Computed values

When the (100) surface of Hf3NbCN2 (I4mm) (9.0 Å film) is calculated with PBEsol, the surface energy per unit area is 1.80 J/m².
We ran r2SCAN on the (0001) facet of Ir (R3̄m) (film 13.3 angstroms in thickness) and found that its surface energy per unit area is 2.35 J/m².